Computed values

cubic Y4PoTe3 [Pm-3m] by rev-vdW-DF2 (remark: doubtful: the cell and its end members may not have kept one structure) => energy of mixing from YPo and YTe in the Fm-3m structure 7.561 meV/atom
cubic Y4Po3Te [Pm-3m] by HSE06 (remark: doubtful: the cell and its end members may not have kept one structure) => energy of mixing from YPo and YTe in the Fm-3m structure 7.658 meV/atom